Simulation summary

DFT (r2SCAN) gives C at an asymmetric GB (misorientation angle 86°, planes (8 $\bar{9}$ 1 5)/(4 $\bar{3}$ $\bar{1}$ $\bar{1}$5)) in Ru (hcp) (lowest-energy structure located, 3.86 solutes per nm²) (remark: the solute changed the boundary's structure) a shortest C-Ru distance of 2.01 Å, a mean Bader charge of the C solute atoms of -0.83 e and a mean Voronoi volume of the C solute atoms of 10.5 Å³.